rVV10 run on Eu3Bi2S4F4 (I4/mmm, no. 139), sheet, 1-layer slab finished: total magnetic moment per atom = 1.56 μ_B/atom
HSE03 run on titanium tin nitride (Ti2SnN) (P63/mmc, no. 194), (11-20)-oriented surface, 6.3 Å slab finished: mean density of states in a window of roughly ±0.2 eV centred on E_F = 0.349 states/eV per atom
DFT-PBEsol run on Ti8C2N (C2/m), (001) surface, 13.4 Å film finished: theoretical energy band gap = 0.00 eV
hybrid DFT (HSE06) run on Cu2MoBr6, sheet finished: ionization potential = 6.68 eV
DFT (LDA) run on Cu2GeS3 (Imm2), Si substituting for Cu, 10% Si finished: mean density of states in a window of roughly ±0.4 eV centred on E_F = 0.129 states/eV per atom
DFT-PBEsol run on CoCu3 (P-6m2), (11-20) surface, 3.7 Å film finished: spin polarization ratio near the Fermi energy = -52.72 %, highest spin moment of any atom = 1.897 Bohr magnetons
vdW-DF3-opt1 run on Ta-W-Mo compound TaW3Mo4 (Pmmm, no. 47) finished: mean density of states in a window of roughly ±0.4 eV centred on E_F = 0.484 states/eV per atom
DFT (LDA) run on Pt-Cu-Al compound Pt2Cu3Al2 (R3m, no. 160), (11-20)-oriented surface, 5.5 Å slab finished: workfunction = 4.55 eV
AM05 run on CaWO4 (calcium tungsten oxide) (C2/c, no. 15), Ta substituting for Ca, 1 of 4 replaced (remark: doubtful: the moment doesn't fit the electron count, so bands are partly filled on this k-mesh) finished: total magnetic moment per cell = 1.118 Bohr magnetons, highest spin moment of any atom = 0.879 Bohr magnetons
TASK run on Pd8CuSi2 (Immm), (001) surface, 17.1 Å film finished: mean density of states in a window of roughly ±0.2 eV centred on E_F = 0.352 states/eV per atom
DFT-PBEsol run on Cd8Se5Te3 (P3m1), neutral Se vacancy (site 4 of 5), 48-atom cell, from the pure elements finished: formation enthalpy = 2.92 eV
hybrid DFT (HSE06) run on Pt4Pd5Zn4, (110) film, about 14 Å thick (on the ordered crystal's own axes) finished: mean density of states in a window of roughly ±0.2 eV centred on E_F = 0.382 states/eV per atom
AM05 run on rubidium cadmium nickel fluoride (Rb2CdNiF6) (Fm-3m, no. 225) (remark: not the ground state) finished: total magnetic moment per atom = 0.20 μ_B/atom
HISS run on In2PSb, (110) film, approximately 9 Å thick, with As on the outermost P sites finished: ionization potential = 5.35 eV
HISS run on Al4PAsSb2 (P3m1, no. 156), (11-20)-oriented surface, 4.1 Å slab finished: theoretical energy band gap = 2.61 eV
BLYP run on BaPbFeNbO6 (F-43m, no. 216) finished: total magnetic moment per atom = 0.50 μ_B/atom
hybrid DFT (HSE06) run on Ca-Rh-Au compound Ca4RhAu3 (R-3m, no. 166), (10-10)-oriented surface, 4.3 Å slab (remark: doubtful: it includes the strain energy of another functional's geometry) finished: surface energy per unit area = 0.73 J/m²
DFT (LDA) run on ScBi2SbTe6 (Pm, no. 6), sheet, thickness of 2 layers (remark: doubtful) finished: average electron effective mass = 0.18 mₑ
hybrid DFT (HSE06) run on Zn4S3Te (R3m, no. 160) finished: theoretical direct band gap = 1.142 eV
DFT (r2SCAN) run on Sr2ZnTe2F2 (P-4m2, no. 115), Br substituting for F (site 2 of 2), 1 of 8 replaced finished: lattice parameter a = 4.297 Å, length of lattice vector c = 9.515 Å, ⟨d_NN⟩ (dopant site, 4-fold coordination) = 2.851 Å, ΔV/V (per-atom volumes) = 4.552 %
hybrid DFT (HSE06) run on AgGaSeSO8 (Cm) finished: theoretical energy band gap = 3.93 eV
DFT (r2SCAN) run on FeCo2NiPd (P-1) (remark: doubtful: it includes the strain energy of another functional's geometry) finished: mixing energy relative to FeCo2Ni2 and FeCo2Pd2 in the C2/m structure = 12.94 meV per atom
r2SCAN+rVV10 run on scheelite zirconium orthogermanate, Ni substituting for Zr, 1 of 4 replaced finished: substitution energy E_sub = 11.86 eV
hybrid DFT (HSE06) run on BaMgSiS4 (P21/m, no. 11), Al substituting for Mg, 1 of 4 replaced finished: substitution energy E_sub = 2.48 eV